At the r2SCAN level, a neutral vacant Ag site in chalcopyrite AgGaS2 (No. 122) shows a ΔM_tot per vacancy of 0.00 μB.